Simulation summary

With PBE0-D3(BJ), we obtain for the gas-phase reaction ScI → Sc + I (remark: a ground state's spin is unsure) a length of the Sc-I bond to the dissociating ligand before dissociation of 2.637 Å, an overall Wiberg-Mayer bond order between the leaving ligand and the rest of the complex of 1.03, a k<sub>rel</sub> (relaxed force constant) of the bond undergoing dissociation of 135 N/m, a Bader charge of the leaving ligand in the reactant of -0.68 e and a bond snapping energy (electronic, unrelaxed fragments) of 334 kJ/mol.